r2SCAN run on ReO3-type CaHfF6 finished: cohesive energy with SOC = 5.81 eV per atom
r2SCAN+rVV10 run on NaHfCl14 in P1 finished: cohesive energy with SOC = 2.57 eV per atom
r2SCAN+rVV10 run on HfZrS4 in C2/m finished: cohesive energy with SOC = 5.86 eV per atom
r2SCAN run on CaMg2WO6 in R3, no. 146 finished: cohesive energy with SOC = 5.84 eV per atom
r2SCAN+rVV10 run on (NH4)2PtCl6 in Fm-3m, no. 225 finished: cohesive energy with SOC = 3.20 eV per atom
r2SCAN run on Na2PtO3 in Fddd, no. 70 finished: cohesive energy with SOC = 3.99 eV per atom
r2SCAN+rVV10 run on K4Ta2S11 in P-1, no. 2 finished: cohesive energy with SOC = 4.21 eV per atom
r2SCAN run on Li4ScOsO6 in C2, no. 5 finished: cohesive energy with SOC = 5.21 eV per atom
r2SCAN run on Y2Pt2S7 in Fd-3m, no. 227 finished: cohesive energy with SOC = 4.80 eV per atom
r2SCAN run on Ca2CuIrO6 in P-1, no. 2 finished: cohesive energy with SOC = 4.96 eV per atom
r2SCAN+rVV10 run on RbKPtS2 in Imm2, no. 44 finished: cohesive energy with SOC = 3.78 eV per atom
r2SCAN run on Ca2YTaO6 in I4/m, no. 87 finished: cohesive energy with SOC = 6.67 eV per atom
r2SCAN+rVV10 run on KTaCl6 in C2/c finished: cohesive energy with SOC = 3.92 eV per atom
r2SCAN run on Li3OsCl8 in C222, no. 21 finished: cohesive energy with SOC = 3.19 eV per atom
r2SCAN run on LiPtF5 in C2/c finished: cohesive energy with SOC = 3.59 eV per atom
r2SCAN run on Y9Mg4Pt in P63/mmc finished: cohesive energy with SOC = 3.77 eV per atom